CrRu2MoN4 (space group P-3m1) by SCAN => density of states within about 0.2 eV of the Fermi level 0.944 states/eV per atom
Ba2MnZnO2SeS (space group P3m1) by PBEsol+DMFT => largest lasting moment of a d shell in the paramagnet 4.798 μB, largest instantaneous moment of a d shell 4.819 μB
ordered Mg0.5Hg0.5S (space group C2/c) by r2SCAN => transverse speed of sound in a polycrystal 1.599 km/s, elastic Debye temperature 189.3 K
Cu2ZnGeS2Te2 (space group C2) by PBEsol (remark: without LO-TO splitting) => highest zone-center phonon 328 cm-1
C5H12S4 (space group I-4) by HSE06 (remark: doubtful: it includes the strain energy of another functional's geometry) => formation energy -0.13 eV/atom
HfFe4Al8 (space group I4/mmm), external pressure of 10 GPa by TASK => density of states within about 0.4 eV of the Fermi level 0.407 states/eV per atom, spin polarisation near the Fermi level -29.07 %, largest spin moment on one atom 1.856 μB
Rb2FeSe2O6 (space group R-3m) by r2SCAN (remark: doubtful) => electron effective mass 6.28 m_e
ordered Sn2HgS1.5Te1.5 (space group Pm), external pressure of 2 GPa by HSE06 => calculated band gap 0.80 eV